Calculated properties

When SnCa3Se4 (P4/mmm) is calculated with r2SCAN+rVV10, the shear modulus of elasticity is 33.6 GPa, the tensile modulus is 83.5 GPa, the negative ratio of transverse to axial strain is 0.24, the D_calc is 4.40 g/cm^3, the hydrostatic bulk modulus is 54.3 GPa and the universal anisotropic index is 0.88. We ran r2SCAN+rVV10 on double perovskite AgCs2AsBr6 and found that its convex hull distance ΔE_hull is 1 meV/atom, its energy of cohesion is 2.83 eV atom⁻¹ and its D_calc is 4.81 g/cm^3. When CaGe3S4 (Cmcm) is calculated with r2SCAN, the density of states effective mass for electrons is 0.47 mₑ, the Nc at room temperature is 8.1e+18 per cm³, the energy of the next conduction band above the lowest one is 0.13 eV, the effective mass of a hole (m*h) is 0.19 mₑ, the m*_DOS,h is 0.27 mₑ and the effective density of states for holes at room temperature is 3.5e+18 per cm³. When AuCs2H (Cmcm) is calculated with r2SCAN+rVV10, the density of states effective mass for electrons is 1.0 mₑ, the Nc at room temperature is 2.5e+19 per cm³, the energy of the next conduction band above the lowest one is 0.79 eV, the effective mass of a hole (m*h) is 0.42 mₑ, the m*_DOS,h is 0.85 mₑ and the effective density of states for holes at room temperature is 2e+19 per cm³. We ran r2SCAN on Nb3Ir4Ga (P4/mmm) and found that its absorption cross section per particle volume (C_abs/V) for a small sphere immersed in water, 400 to 700 nm is 8.9 μm²/μm³ and its absorption cross section per particle volume (C_abs/V) for a small sphere immersed in water, 700 to 1350 nm is 6.5 μm²/μm³. We ran r2SCAN shifted to the HSE06 gap on PbTiO3 (lead titanate) (Imma) and found that its RI at 589 nm (along a) is 2.75, its refractive index along the b axis at 589 nm is 2.76 and its n (E ∥ c, λ = 589 nm) is 2.76. Experiment gives PbTiO3 (P4mm) a refractive index of 2.793 (at 488 nm, in the basal plane, 298 K). Experiment gives PbTiO3 (tetragonal, P4mm) a refractive index of 2.569 (along c, 293 K). We ran r2SCAN on antimony-121 Mössbauer spectra of SnMnSb (Fmmm) and found that its isomer shift (IS) at the Sb site relative to InSb is -1.87 mm/s, its signed quadrupole coupling constant (QCC) of Sb is 5.36 mm/s, its antimony electric field gradient (Vzz) is -12.2 ×10²¹ V/m² and its Sb quadrupolar asymmetry parameter ηQ is 0.72. We ran r2SCAN+rVV10 on Sr(OH)Br·4H2O (P-1) and found that its hole eff. mass (9° from ab-plane normal) is 1.7 mₑ and its valence-band hole effective mass at an angle of 9° to a is 17 mₑ. We ran r2SCAN on SnTi5Si2 (I4/mcm) and found that its Ti 3d projected DOS at the Fermi level (states/eV per Ti atom) is 1.05, its Sn 5s projected DOS at the Fermi level (states/eV per Sn atom) is 0.008, its Sn 5p projected DOS at the Fermi level (states/eV per Sn atom) is 0.14 and its Si 3p projected DOS at the Fermi level (states/eV per Si atom) is 0.11. When InNi2U2 (P4/mbm) is calculated with r2SCAN, the nickel electric field gradient (Vzz) is 5.90 ×10²¹ V/m², the Ni quadrupolar asymmetry parameter ηQ is 0.16, the unsigned quadrupole coupling constant (QCC) of Ni is 23.1 MHz, the frequency of the uppermost Ni NQR line is 11.6 MHz, the indium electric field gradient (Vzz) is 5.46 ×10²¹ V/m² and the In quadrupolar asymmetry parameter ηQ is 0.00. We ran r2SCAN+rVV10 on Cs3SbSe3 (P213) and found that its number of electrons in occupied 5p states per Cs atom is 6.0, its mean energy of the filled cesium 5p states measured from the valence band edge is -8.02 eV, its number of electrons in occupied 5s states per Sb atom is 1.7, its mean energy of the filled antimony 5s states measured from the valence band edge is -8.38 eV, its number of electrons in occupied 5p states per Sb atom is 2.8 and its number of electrons in occupied 4p states per Se atom is 5.0. When Sc4CO (Imma) is calculated with r2SCAN, the elastic modulus c11 is 191 GPa, the elastic modulus c12 is 32.9 GPa, the elastic modulus c13 is 73.1 GPa, the elastic modulus c22 is 202 GPa, the elastic modulus c23 is 80.9 GPa and the elastic modulus c33 is 152 GPa. When AgReCl4 (P-1) is calculated with r2SCAN+rVV10, the closest Re–Re contact distance is 2.23 Å, the Re–Cl nearest-neighbor distance is 2.32 Å and the Ag–Cl nearest-neighbor distance is 2.67 Å. We ran r2SCAN shifted to the HSE06 gap on Hf2Ra3O7 (I4/mmm) and found that its direct optical absorption onset E_onset at 1 μm⁻¹ is 5.30 eV, its computed blueshift of the absorption onset from the bandgap is 0.15 eV, its direct optical absorption onset E_onset at 10 μm⁻¹ is 6.00 eV, its α_dir(589 nm) is 0.00 per μm and its maximum theoretical PV efficiency for a 0.5-micrometer-thick absorber (direct absorption only) is 0.0 %. When orthorhombic lithium titanyl phosphate is calculated with r2SCAN, the lithium electric field gradient (Vzz) is 0.103 ×10²¹ V/m², the Li quadrupolar asymmetry parameter ηQ is 0.58, the unsigned quadrupole coupling constant (QCC) of Li is 0.100 MHz, the frequency of the uppermost Li NQR line is 0.053 MHz, the titanium electric field gradient (Vzz) is -4.50 ×10²¹ V/m² and the Ti quadrupolar asymmetry parameter ηQ is 0.04. When AgSr2N (R3m) is calculated with r2SCAN+rVV10 shifted to the HSE06 gap, the n(E ⊥ c) at 589 nm is 1.75 and the n (E ∥ c, λ = 589 nm) is 4.65. We ran r2SCAN+rVV10 on YCsGeI6 (P312) and found that its cesium electric field gradient (Vzz) is -3.74 ×10²¹ V/m², its Cs quadrupolar asymmetry parameter ηQ is 0.00, its unsigned quadrupole coupling constant (QCC) of Cs is 0.310 MHz, its frequency of the uppermost Cs NQR line is 0.066 MHz, its yttrium electric field gradient (Vzz) is -0.067 ×10²¹ V/m² and its Y quadrupolar asymmetry parameter ηQ is 0.00. We ran r2SCAN on SnYF7 (P21) and found that its computed min. direct gap is 6.06 eV and its computed SOC-corrected band gap is 6.06 eV. When ThGaBaN3 (P21/m) is calculated with HSE06, the computed min. direct gap is 2.57 eV, the computed SOC-corrected band gap is 2.06 eV and the computed minimum direct band gap with spin-orbit coupling is 2.53 eV. We ran HSE06 on SrCaP2 (P-62m) and found that its computed band gap is 1.13 eV. When Sr4GeN4 (P21/c) is calculated with r2SCAN, the Ge–N nearest-neighbor distance is 1.90 Å and the Sr–N nearest-neighbor distance is 2.52 Å. We ran r2SCAN+rVV10 on GaBa2LiSe4 (P21/m) and found that its mean Bader charge on lithium atoms is 0.88 e, its mean Bader charge on barium atoms is 1.47 e, its mean Bader charge on gallium atoms is 1.10 e and its mean Bader charge on selenium atoms is -1.23 e. When Ni6HfSb (P4/mmm) is calculated with r2SCAN, the Hf–Ni nearest-neighbor distance is 2.61 Å, the closest Ni–Ni contact distance is 2.61 Å and the Ni–Sb nearest-neighbor distance is 2.61 Å. We ran r2SCAN shifted to the HSE06 gap on Rb2U3TcO12 (R-3m) and found that its refractive index extrapolated to infinite wavelength is 2.08, its electronic dielectric constant is 4.34, its refractive index at a wavelength of 589 nm is 2.19, its static electronic birefringence is 0.089, its refractive-index anisotropy at 589 nm is 0.114 and its direct optical absorption onset E_onset at 1 μm⁻¹ is 2.70 eV.